r²SCAN+rVV10 gives Li2NaCs2I5 (C2/m) a calculated energy gap of 4.59 eV.
r²SCAN gives AuCs5Se2 (P4/nmm) a ρ of 4.45 g/cc, a decomposition energy ΔEd (compound minus competing phases) of 10 meV/atom and a crystal binding energy relative to isolated atoms of 2.53 eV atom⁻¹.
r²SCAN gives NaIO4 (P21/c) a ρ of 4.66 g/cc, a decomposition energy ΔEd (compound minus competing phases) of 120 meV/atom and a crystal binding energy relative to isolated atoms of 2.96 eV atom⁻¹. As measured, NaIO4 (H0_4, tetragonal, I41/a) has a density of 4.174 g/cm³.
PBE gives KCa2IO6 (P-31m) a calculated energy gap of 2.57 eV.